crystal; system; functional; remark; result
V_O–H complex near the Ge(001)/Al2O3 interface; a-Al2O3, 0.4 Å from interface 1 = upper Ge(001) surface in contact with Al2O3; HSE; "one site in one model; includes a wider rearrangement of the stack; the carrier is trapped on other atoms nearby; its rebonding leaves an atom further out short of a bond; not checked against measurements"; hydrogen binding energy (positive when bound, relative to the free atom) for a charge-conserving reaction at q = -1 3.41 eV
V_O with added H near the a-Al2O3/a-SiO2 interface; a-SiO2 side of interface 1, d = 0.5 Å; HSE; "one site in one model; the defect moves or rebonds away from this site; includes a wider rearrangement of the stack; not checked against measurements"; "hydrogen binding energy (positive when bound, relative to the free atom) for a charge-conserving reaction at q = 0 1.33 eV; hydrogen binding energy (positive when bound, relative to the free atom) for a charge-conserving reaction at q = -1 4.07 eV; Eb(H) at EF = EC of a-Al2O3 (vs. free H atom, Eb > 0 means bound) 2.81 eV"
Sn on Zn's site with added H near the interface of amorphous Al2O3 on ZnO(11-20); 2.3 Å into the ZnO from interface 1; r²SCAN; "one site in one model; not checked against measurements"; "hydrogen binding energy (positive when bound, relative to the free atom) for a charge-conserving reaction at q = +2 1.38 eV; H binding energy Eb (free-atom reference, EF at the ZnO VBM, positive = bound) 3.17 eV; H binding energy Eb (free-atom reference, positive if bound, EF at ZnO midgap) 2.55 eV; binding energy relative to an isolated H atom with the Fermi level at the conduction band minimum of ZnO (positive = bound) 1.93 eV"
C on O's site with added H near the interface of amorphous HfO2 on amorphous InGaZn4O7; 6.2 Å into the amorphous InGaZn4O7 from interface 1; HISS; "one site in one model; includes a wider rearrangement of the stack; an unsure charge correction; not checked against measurements"; "hydrogen binding energy (positive when bound, relative to the free atom) for a charge-conserving reaction at q = +5 3.68 eV; hydrogen binding energy (positive when bound, relative to the free atom) for a charge-conserving reaction at q = +4 0.59 eV; dissociation energy for release of a free H atom, EF = E_VBM of a-InGaZn4O7 5.73 eV; binding energy of H relative to a free H atom (positive if bound), Fermi level at midgap of amorphous InGaZn4O7 4.03 eV; Eb(H) at EF = EC of a-InGaZn4O7 (vs. free H atom, Eb > 0 means bound) 2.33 eV"